Calculated properties

Q: What does hybrid DFT (HSE06) give for BaPdSn$_2$ in R-3m?
A: The volume per atom is 28.7 Å³/atom.

Q: What does PET-OMAD-S (machine-learned potential) give for ordered MoTa$_{0.5}$Nb$_{0.5}$C$_2$ in Pmmm?
A: The E$_{form}$ is -0.27 eV/atom.

Task: estimate the PET-OMat-S (machine-learned potential) result for YTaGe in P4/nmm.
Answer: volume per atom 21.2 Å³/atom

Task: estimate the DD-r²SCANH+SOC result for ordered In$_{0.75}$Al$_{0.25}$Sb$_{0.5}$As$_{0.5}$ in C2 (at a pressure of 1.5 GPa).
Answer: calculated minimum vertical band gap 0.881 eV

Task: estimate the hybrid DFT (HSE06) result for BaAu$_2$O$_4$ in I4$_1$/a (uniaxial strain ε = +1.2% along [001]).
Answer: calculated minimum vertical band gap 3.047 eV

Task: estimate the r²SCAN+rVV10 result for InSbO$_3$ in R3m (at a pressure of 3 GPa).
Answer: calculated minimum vertical band gap 4.048 eV

Q: What does PBEsol+D4 give for cubic aluminum arsenide (+1% equibiaxial strain in (111))?
A: The ε(0) is 11.5.
Experimentally, unstrained AlAs (zincblende, F-43m) has a static permittivity of 10.1 (298 K).

Q: What does B3LYP give for AlB2N3 in Cmc21 (+2% biaxial strain in the (001) plane)?
A: The calculated minimum vertical band gap is 6.278 eV.

Task: estimate the DFT (r2SCAN) result for BaGeTeO$_6$ in P-6c2.
Answer: lowest q = 0 optical phonon frequency ν$_{opt}$ (minus sign if imaginary) 55.52 cm-1, average electronic part of the relative permittivity 3.256, long-wavelength refractive index n$_∞$ averaged over polarisation directions 1.804 and birefringence (n$_e$ − n$_o$) -0.109

Q: What does DFT-PBEsol give for Au2Cu in I4/mmm?
A: The near-Fermi-level density of states (DOS, window half-width ≈ 0.2 eV) is 0.300 states/eV per atom, the mean Fermi speed is 10.58 10⁵ m/s, the G$_{Hill}$ is 31.01 GPa, the modulus of elasticity (Hill average) is 87.73 GPa, the Poisson's ratio (Hill) is 0.415 and the polycrystalline longitudinal sound velocity is 3.568 km s⁻¹.

Q: What does hybrid DFT (HSE06) give for GaAl$_2$PAs$_2$ in Imm2 (remark: doubtful: it includes the strain energy of another functional's geometry)?
A: The E$_{form}$ is -0.60 eV/atom.

Q: What does DFT-PBEsol give for Ba4BiTaO8 in Cmmm (remark: doubtful)?
A: The hole effective mass (harmonic mean over directions) is 0.649 m_0.